* USbAsO6, 2D sheet, under an in-plane biaxial strain of +3%: HSE (remark: doubtful) ionization potential 7.0 eV
* Ge2SeTe, sheet, -1.5% biaxial strain in its plane: HLE17 (remark: doubtful) ionization potential 5.2 eV
* SbTeCl, 2D sheet: LDA (remark: doubtful) ionization potential 5.7 eV
* Mo2S3Te, 2D sheet: HSEsol (remark: doubtful) ionization potential 6.5 eV
* MoSeTe, sheet: HSE06@PBE (remark: doubtful) ionization potential 4.9 eV
* In3GaTe4, sheet: GGA-PBEsol (remark: doubtful) ionization potential 5.5 eV
* InSbSiTe4, 2D sheet, with the lattice vectors of InSbGeTe4: LDA (remark: doubtful) ionization potential 4.8 eV
* ZrSe2, 2D sheet: GGA-PBEsol ionization potential 5.5 eV
* ScGeBiTe4, sheet: mTASK (remark: doubtful) ionization potential 6.0 eV
* InSbSnTe4, 2D sheet: vdW-DF (remark: doubtful) ionization potential 4.7 eV
* GaB3N2P2, sheet, -1% uniaxial strain in its plane, at right angles to a shortest lattice vector: HSE (remark: doubtful) ionization potential 5.8 eV
* C3NH5I, 2D sheet, with the lattice vectors of C3NH5Br: HSE ionization potential 7.1 eV
* SnGeS4, 2D sheet, with the lattice vectors of SnGeSe4: GGA-PBEsol ionization potential 6.8 eV
* Ge2Bi2Se5, 2D sheet, under an in-plane biaxial strain of +0.5%: r²SCAN ionization potential 5.7 eV
* PbI2, sheet, -1% biaxial strain in its plane: LDA ionization potential 6.3 eV
* WMoO6, 2D sheet, under an in-plane biaxial strain of +1.6%: LDA (remark: doubtful) ionization potential 8.4 eV